Computed values

monoclinic HfO2 (space group P21/c), interstitial Hf, net spin 0 μB at charge +4 and 1 μB at charge +3 by DD-r²SCAN (remark: an unsure charge correction; such values missed their lab check) -> photoluminescence linewidth at 0 K for recombination of a conduction-band electron with the defect in charge state +4 0.50 eV